At the r2SCAN meta-GGA level, BiZr₃ (I-4) shows a net magnetic moment of 0.00 μB per atom.

At the r2SCAN+D4 level, (SCl3)(SO3Cl) (P-1) shows a net magnetic moment of 0.00 μB per atom.

At the r2SCAN meta-GGA level, FePO4 (I-4) shows a net magnetic moment of 0.00 μB per atom.

According to r2SCAN meta-GGA, TcNa₂O₄ (Fd-3m) has a net magnetic moment of 0.14 μB per atom.

According to r2SCAN+rVV10, ZrBaN₂ (P4/nmm) has a net magnetic moment of 0.00 μB per atom.

At the r2SCAN meta-GGA level, Pd₂Y (Fd-3m) shows a net magnetic moment of 0.00 μB per atom.

According to DFT (PBE), Pb₇Te₂Cl₁₀ (Pm) has a net magnetic moment of 0.00 μB per atom.

At the r2SCAN+rVV10 level, Sr₂OIF (Cmme) shows a net magnetic moment of 0.00 μB per atom.

According to r2SCAN meta-GGA, Re2CoN (P-6m2) has a net magnetic moment of 0.00 μB per atom.

At the DFT (PBE) level, NbCsN₂ (P4₁2₁2) shows a net magnetic moment of 0.00 μB per atom.

According to r2SCAN+rVV10, ZnMg₂Sb₂ (P3m1) has a net magnetic moment of 0.00 μB per atom.

According to r2SCAN+U, Mn₂CuF₆ (P2₁/c) (remark: the magnetic order is undecided) has a net magnetic moment of 1.00 μB per atom.